Simulation summary

GLLB-SC run on ordered SrBr1.5I0.5 (P-6m2, No. 187) finished: electron effective mass = 0.45 electron masses
DFT (LDA) run on InAlO3 (P63/mmc, No. 194), +2% equibiaxial strain in (10-10) finished: electron effective mass = 0.27 electron masses
DFT-PBEsol run on Al3PAs2 (Imm2, No. 44) (remark: doubtful) finished: electron effective mass = 0.31 electron masses
DFT-PBE run on Si2CO6 (C2, No. 5), -2% axial strain in the [010] direction finished: electron effective mass = 0.53 electron masses
DFT-PBEsol run on Ti2ZrSnO8 (I-4, No. 82), -1.2% axial strain in the [001] direction (remark: doubtful) finished: electron effective mass = 1.17 electron masses
GLLB-SC run on ordered Ge0.25Si0.75O2 (Pmmm, No. 47), under an applied pressure of 5 GPa finished: electron effective mass = 0.48 electron masses
revTPSS run on MnSiCO (Cm, No. 8), +1.5% (001) biaxial strain, out-of-plane dimension fixed finished: electron effective mass = 1.16 electron masses
DFT-r2SCAN run on Zn3S2Se (I-4m2, No. 119) finished: electron effective mass = 0.17 electron masses
r²SCAN+D3(BJ) run on WMoS2Se2 (Cm, No. 8), +0.75% equibiaxial strain in (100) (remark: doubtful) finished: electron effective mass = 0.82 electron masses
DFT-PBEsol run on ordered Ga0.2Al0.8P (R3m, No. 160) finished: electron effective mass = 0.33 electron masses
DFT-PBE run on MgCd2MnS4 (Pm) finished: electron effective mass = 0.16 electron masses
WC run on Zn2AsI (R3m, No. 160) (remark: doubtful: the gap is so narrow that the bands may be inverted) finished: electron effective mass = 0.08 electron masses
DFT-PBE run on Cs4BiTaCl12 (R-3m), -0.5% biaxial strain in the (0001) plane (remark: doubtful: the result may have an error that comes from the set-up or the analysis) finished: electron effective mass = 4.89 electron masses
DFT-PBE run on W2MoO9 (Cmmm, No. 65), under +1.5% shear between [100] and [010] (remark: doubtful) finished: electron effective mass = 0.23 electron masses
PBEsol+D3(BJ) run on Ga4Se3S (P3m1) finished: electron effective mass = 0.13 electron masses
DFT-r2SCAN run on Pb3CdSnS5 (I4mm, No. 107) (remark: doubtful: the gap is so narrow that the bands may be inverted) finished: electron effective mass = 0.26 electron masses